C2 O4 Rb1 S2 Sc1 [P-1, triclinic] by r²SCAN (remark: doubtful: the cell and its end members may not have kept one structure) → E_mix (ref. RbScC₂O₆ and RbScC₂S₆, both R-3) 28.10 meV per atom